DFT results

Compound & Space group & Case & Method & Remark & Result & measured \\
\hline
KSrCO3F & Amm2 & Bi substituting for Sr, under +2% of biaxial strain in the (11-20) plane, 1 in 4 & PBE & - & a-axis length 4.862 Å; unit cell dimension b 5.202 Å; c-axis length 9.411 Å; mean distance between the dopant and its 8 nearest neighbours 2.645 Å; ΔV/V (per-atom volumes) -0.804 % & - \\
rutile titanium dioxide & P4$_{2}$/mnm & (110)-oriented surface, t$_{film}$ = 9.9 Å & PBE & - & specific surface energy 0.68 J m-2 & TiO2 (rutile, P42/mnm): mean surface energy = 2.2 J/m² (surface enthalpy) \\
NaCl-type lanthanum monoselenide & - & (110)-oriented surface, t$_{film}$ = 8.5 Å & PBE & doubtful: it includes the strain energy of another functional's geometry & specific surface energy 0.82 J m-2 & - \\
Bi$_{4}$Sb$_{4}$Te$_{11}$Se & Pm & - & r2SCAN+D3(BJ) & doubtful: the gap is so narrow that the bands may be inverted & hole conductivity effective mass (directional harmonic mean) 0.047 m_0 & - \\
marcasite-type osmium diphosphide & Pnnm & (010)-oriented surface, t$_{film}$ = 11.8 Å & WC & - & calculated smallest direct gap 0.597 eV & - \\
La3YO6 & Cm & - & LDA & - & a-axis length 13.46 Å; unit cell dimension b 3.831 Å; c-axis length 6.609 Å & - \\
CuNiS$_{2}$ (copper nickel sulfide) & P3m1 & - & PBEsol & - & density of states within about 0.4 eV of the Fermi energy 0.516 states/eV per atom & - \\
InAlNSb & P3m1 & (11$\bar{2}$0)-oriented surface, t$_{film}$ = 5.8 Å & PBEsol & - & specific surface energy 0.43 J m-2 & - \\